DFT results

| Compound | Symmetry | Case | Functional | Remark | Result |
|---|---|---|---|---|---|
| Pd2Cr3 | I4/mmm, no. 139 | - | HSE06 hybrid DFT | doubtful: it includes the strain energy of another functional's geometry | formation energy 0.75 eV per atom |
| AuPt12Sb3 | P4/mmm, no. 123 | neutral vacant Pt site (Vac_Pt) (site 1 of 5), 32-atom cell | DFT (PBEsol) | - | average DOS within approximately ±0.4 eV of the Fermi level 0.512 states/eV per atom |